crystal & symmetry & case & method & remark & result \\
\hline
ScCo$_2$Sn & Fm$\bar{3}$m & lutetium-for-scandium substitution, substituted fraction x = 1/8 & PBEsol & - & density of states within about 0.4 eV of the Fermi level 0.558 states/eV per atom; spin polarisation near the Fermi level 29.85 %; net spin moment of the cell 8.264 μB; largest spin moment on one atom 0.620 μB \\
AuCuIn$_4$ & P4/mmm & neutral gold on the copper site, 24-site supercell & LDA & - & density of states within about 0.4 eV of the Fermi level 0.315 states/eV per atom \\
BaGe$_7$As$_3$P$_9$ & P1 & - & PBEsol & - & theoretical band gap 0.81 eV \\
(110)-oriented bismuth pyrotitanate surface & C2/m & thickness t = 16.7 Å & r2SCAN+D3(BJ) & - & ionization energy 6.44 eV \\
Cu3Sn2Bi & P63/mmc & (10-10) surface, 3.6 Å film & HSE06 & doubtful: the k-mesh, or the interpolation on it, may be too coarse & work function 4.36 eV \\
SrPdAg$_4$ & F$\bar{4}$3m & neutral oxygen interstitial defect, pure-element reservoirs, 24-atom supercell & MACE-MPA-0 (machine-learned potential) & - & defect formation energy -1.57 eV \\
YScTa$_2$O$_8$ & P2 & - & LDA & - & theoretical band gap 4.10 eV \\
HfSn$_3$S$_7$Se & Cm & neutral selenium on the tin site (next to 5 S and 1 Se), 24-site supercell & HSE06+D3(BJ) & - & theoretical widest gap near the Fermi level 0.688 eV; theoretical gap between filled and empty levels 0.688 eV \\